Simulation summary

Calculations on monoclinic Sn3Ge3Si5C (space group Cm) with r²SCAN yield a heat of formation of 0.3 eV/atom. Calculations on tetragonal Zn4SeSTe2 (space group I-4) with WC (remark: doubtful: it includes the strain energy of another functional's geometry) yield a heat of formation of -0.5 eV/atom. With HSE, we obtain for rhombohedral MoNi2Si3 (space group R3m) (remark: doubtful: it includes the strain energy of another functional's geometry) a heat of formation of -0.2 eV/atom. Calculations on Mn2Fe4Pt3Ni3 (space group P4mm) with LDA (remark: doubtful: it includes the strain energy of another functional's geometry) yield a heat of formation of 0.0 eV/atom. With GGA-PBEsol, we obtain for HfZr5B3N2 (space group Cm) a heat of formation of -1.0 eV/atom. Calculations on calcium-intercalated graphite (CaC6) with PET-MAD-S 1.6 (machine-learned potential) yield a heat of formation of -0.2 eV/atom. Calculations on tetragonal MgLa2Zn4Si3 (space group P-4m2) with r²SCAN yield a heat of formation of -0.5 eV/atom. With OFR2, we obtain for monoclinic AgAuP2O4 (space group Pm) (remark: doubtful: it includes the strain energy of another functional's geometry) a heat of formation of -1.1 eV/atom. With HSE, we obtain for Sr2MnCu3As4 (space group P-4m2) (remark: not the ground state) a heat of formation of -0.7 eV/atom. With r²SCAN, we obtain for Sc3GaO (space group Cmcm) a heat of formation of -1.7 eV/atom. With r²SCAN, we obtain for orthorhombic Pt5Cu7 (space group Cmmm) a heat of formation of -0.1 eV/atom. With PET-OMAD-S (machine-learned potential), we obtain for Y4PtIn3 (space group P4/mmm) a heat of formation of -0.7 eV/atom. With GGA-PBEsol, we obtain for tetragonal CaScSb (space group I4/mmm) a heat of formation of -0.9 eV/atom. Calculations on tetragonal Rh3Cu4 (space group I4/mmm) with r2SCAN+SOC yield a heat of formation of 0.0 eV/atom. With HSE, we obtain for FeIr2Pd (space group R3m) (remark: doubtful: it includes the strain energy of another functional's geometry) a heat of formation of 0.0 eV/atom. With r²SCAN, we obtain for LaYPt2 (space group Amm2) a heat of formation of -1.3 eV/atom.